Simulation summary

aluminum yttrium oxide (AlYO3) (C2/m) | HSE06 | mass per unit volume: 4.388 g cm⁻³ | avg. NN distance rNN: 1.861 Å | unit cell dimension a: 12.61 Å | b-axis length: 3.224 Å | cell length c: 6.191 Å | lattice angle β of the conventional cell: 99.64 °; vs measured: AlYO3 (perovskite, Pnma): density 5.37 g/cm³ (single crystal)
Mg-Cd-Hf-Bi compound MgCdHf2Bi2 (Cmcm) | r²SCAN | mass per unit volume: 10.31 g cm⁻³ | avg. NN distance rNN: 3.046 Å | cell length c: 6.269 Å | mean Mg–neighbor distance (9 nearest neighbors): 3.134 Å | mean Cd–neighbor distance (9 nearest neighbors): 3.108 Å
In2Ga2TeS5 (Cm) | r2SCAN+D3(BJ) | mass per unit volume: 4.540 g cm⁻³ | avg. NN distance rNN: 2.362 Å | unit cell dimension a: 19.88 Å | b-axis length: 3.885 Å | cell length c: 6.223 Å | lattice angle β of the conventional cell: 90.71 °
Ba5SrSO5 (Cm) | HSE06 | mass per unit volume: 5.454 g cm⁻³ | avg. NN distance rNN: 2.621 Å | unit cell dimension a: 7.026 Å | b-axis length: 11.86 Å | cell length c: 6.897 Å | lattice angle β of the conventional cell: 110.1 °
barium calcium oxide (BaCaO2) (P4/mmm) | HSE06 | mass per unit volume: 4.842 g cm⁻³ | avg. NN distance rNN: 2.611 Å | mean Ba–neighbor distance (6 nearest neighbors): 2.618 Å | mean Ca–neighbor distance (6 nearest neighbors): 2.618 Å
TaNb3Ni12 (Immm) | r²SCAN | mass per unit volume: 10.03 g cm⁻³ | avg. NN distance rNN: 2.546 Å | unit cell dimension a: 5.096 Å | b-axis length: 7.425 Å | cell length c: 10.19 Å | mean Ta–neighbor distance (12 nearest neighbors): 2.572 Å
In2Ga6As2Bi5Sb (Fmm2) | r²SCAN | mass per unit volume: 6.651 g cm⁻³ | avg. NN distance rNN: 2.663 Å | unit cell dimension a: 8.816 Å | b-axis length: 8.833 Å | cell length c: 25.19 Å | mean Sb–neighbor distance (4 nearest neighbors): 2.735 Å
Hg4Zn4SeSTe6 (P1) | PBEsol | mass per unit volume: 6.877 g cm⁻³ | avg. NN distance rNN: 2.564 Å | unit cell dimension a: 8.367 Å | b-axis length: 8.376 Å | cell length c: 8.697 Å | mean S–neighbor distance (4 nearest neighbors): 2.533 Å
Mn-Al compound MnAl3 (P4_2/mnm) | PBEsol | mass per unit volume: 3.554 g cm⁻³ | avg. NN distance rNN: 2.407 Å | unit cell dimension a: 6.198 Å | cell length c: 6.612 Å | mean Al–neighbor distance (2 nearest neighbors): 2.433 Å; vs measured: MnAl3 (phase not stated): density 3.896 g/cm³ (X-ray)
Li3TaNb2Co3Al3 (Imm2) | HSE06 | mass per unit volume: 7.015 g cm⁻³ | avg. NN distance rNN: 2.542 Å | unit cell dimension a: 4.160 Å | b-axis length: 12.48 Å | cell length c: 5.884 Å | mean Ta–neighbor distance (8 nearest neighbors): 2.551 Å
hafnium vanadium nitride (HfVN2) (P4/mmm) | r²SCAN | mass per unit volume: 10.35 g cm⁻³ | avg. NN distance rNN: 2.177 Å | mean Hf–neighbor distance (6 nearest neighbors): 2.177 Å | mean V–neighbor distance (6 nearest neighbors): 2.177 Å
Sc8Te3Se5 (Imm2) | r²SCAN | mass per unit volume: 5.264 g cm⁻³ | avg. NN distance rNN: 2.747 Å | unit cell dimension a: 3.926 Å | b-axis length: 26.50 Å | cell length c: 6.898 Å | mean Te–neighbor distance (6 nearest neighbors): 2.878 Å
magnesium manganese zinc selenide (MgMnZn4Se6) (P-6) | r²SCAN | mass per unit volume: 4.860 g cm⁻³ | avg. NN distance rNN: 2.445 Å | unit cell dimension a: 7.401 Å | cell length c: 5.867 Å | mean Mn–neighbor distance (5 nearest neighbors): 2.668 Å | mean Zn–neighbor distance (5 nearest neighbors): 2.643 Å
K4Ag3AuZr2S8 (C2) | PBEsol | mass per unit volume: 4.073 g cm⁻³ | avg. NN distance rNN: 2.658 Å | unit cell dimension a: 11.82 Å | b-axis length: 11.88 Å | cell length c: 7.117 Å | lattice angle β of the conventional cell: 114.4 °
In5Ga3NAs7 (R3) | r²SCAN | mass per unit volume: 6.077 g cm⁻³ | avg. NN distance rNN: 2.413 Å | unit cell dimension a: 10.04 Å | cell length c: 12.41 Å | average Ga nearest-neighbor distance: 2.095 Å | average In nearest-neighbor distance: 2.514 Å
yttrium nickel palladium silicide (Y2NiPdSi) (Cm) | r²SCAN | mass per unit volume: 6.504 g cm⁻³ | avg. NN distance rNN: 2.629 Å | mean Ni–neighbor distance (10 nearest neighbors): 2.792 Å | mean Pd–neighbor distance (10 nearest neighbors): 2.824 Å
Ti-Nb-Mo-Al compound Ti3NbMo2Al4 (P1) | r²SCAN | mass per unit volume: 5.560 g cm⁻³ | avg. NN distance rNN: 2.642 Å | unit cell dimension a: 5.277 Å | b-axis length: 5.277 Å | cell length c: 6.864 Å | mean Ti–neighbor distance (14 nearest neighbors): 2.936 Å
In4AlGa5As8Bi2 (C2) | r²SCAN | mass per unit volume: 5.738 g cm⁻³ | avg. NN distance rNN: 2.547 Å | unit cell dimension a: 5.977 Å | b-axis length: 30.02 Å | cell length c: 5.974 Å | lattice angle β of the conventional cell: 90.04 °
ZrSiO4 (Pmn21) | HSE06 | mass per unit volume: 4.604 g cm⁻³ | avg. NN distance rNN: 1.874 Å | unit cell dimension a: 2.984 Å | b-axis length: 9.681 Å | cell length c: 4.577 Å | mean Si–neighbor distance (6 nearest neighbors): 1.852 Å; vs measured: ZrSiO4 (phase not stated): density 4.6 g/cm³ (tetragonal)
Cs4Mg2Cd2Sb3As (Fmm2) | r²SCAN | mass per unit volume: 4.845 g cm⁻³ | avg. NN distance rNN: 3.157 Å | unit cell dimension a: 9.714 Å | b-axis length: 9.759 Å | cell length c: 18.01 Å | mean As–neighbor distance (4 nearest neighbors): 2.798 Å
Si3CN4 (Pm) | HSE06 | mass per unit volume: 3.002 g cm⁻³ | avg. NN distance rNN: 1.629 Å | unit cell dimension a: 4.547 Å | b-axis length: 2.765 Å | cell length c: 6.702 Å | lattice angle β of the conventional cell: 91.12 °
Fe-Co-Pt-Ni compound FeCoPt2Ni3 (P2/m) | PBEsol | mass per unit volume: 13.24 g cm⁻³ | avg. NN distance rNN: 2.493 Å | unit cell dimension a: 4.513 Å | b-axis length: 2.620 Å | cell length c: 14.53 Å | lattice angle β of the conventional cell: 96.15 °
BiSb6As (R3m) | r²SCAN | mass per unit volume: 6.739 g cm⁻³ | avg. NN distance rNN: 2.845 Å | unit cell dimension a: 8.608 Å | cell length c: 11.69 Å | mean Bi–neighbor distance (6 nearest neighbors): 3.172 Å | mean As–neighbor distance (6 nearest neighbors): 3.185 Å
Sr2Ag2ZrSe3S2 (C2/m) | HSE06 | mass per unit volume: 5.329 g cm⁻³ | avg. NN distance rNN: 2.722 Å | unit cell dimension a: 13.34 Å | b-axis length: 3.956 Å | cell length c: 10.63 Å | lattice angle β of the conventional cell: 119.5 °
MgZn3Se2TeS (Cm) | PBEsol | mass per unit volume: 4.689 g cm⁻³ | avg. NN distance rNN: 2.431 Å | unit cell dimension a: 8.135 Å | b-axis length: 8.132 Å | cell length c: 5.760 Å | lattice angle β of the conventional cell: 90.72 °
ZrTi5Ga2C2 (Amm2) | r²SCAN | mass per unit volume: 5.595 g cm⁻³ | avg. NN distance rNN: 2.258 Å | unit cell dimension a: 8.635 Å | b-axis length: 3.171 Å | cell length c: 10.71 Å | mean Ti–neighbor distance (2 nearest neighbors): 2.122 Å
Hf2Zr10AlGaSb4 (Imm2) | r²SCAN | mass per unit volume: 7.770 g cm⁻³ | avg. NN distance rNN: 2.863 Å | unit cell dimension a: 7.914 Å | b-axis length: 13.17 Å | cell length c: 7.597 Å | mean Ga–neighbor distance (6 nearest neighbors): 2.695 Å
TiMn3Co4 (Im-3m) | r²SCAN (remark: doubtful) | mass per unit volume: 7.749 g cm⁻³ | avg. NN distance rNN: 2.499 Å | unit cell dimension a: 5.771 Å | mean Ti–neighbor distance (8 nearest neighbors): 2.499 Å | mean Mn–neighbor distance (8 nearest neighbors): 2.499 Å
ZnCdHg8S4Se6 (C222) | r²SCAN | mass per unit volume: 7.246 g cm⁻³ | avg. NN distance rNN: 2.560 Å | unit cell dimension a: 6.019 Å | b-axis length: 30.17 Å | cell length c: 6.020 Å | mean Cd–neighbor distance (4 nearest neighbors): 2.581 Å
RuPd3Si2Ge2 (Pm) | r²SCAN | mass per unit volume: 8.579 g cm⁻³ | avg. NN distance rNN: 2.437 Å | unit cell dimension a: 5.729 Å | b-axis length: 3.286 Å | cell length c: 6.394 Å | lattice angle β of the conventional cell: 90.06 °
Cd3BPO7 (Cm) | r²SCAN | mass per unit volume: 5.154 g cm⁻³ | avg. NN distance rNN: 1.665 Å | unit cell dimension a: 10.36 Å | b-axis length: 13.60 Å | cell length c: 5.181 Å | lattice angle β of the conventional cell: 119.9 °
titanium manganese cobalt arsenide (TiMn2Co6As6) (R-3) | r²SCAN | mass per unit volume: 7.207 g cm⁻³ | avg. NN distance rNN: 2.347 Å | unit cell dimension a: 6.603 Å | cell length c: 17.59 Å | mean Ti–neighbor distance (6 nearest neighbors): 2.627 Å | mean Mn–neighbor distance (6 nearest neighbors): 2.692 Å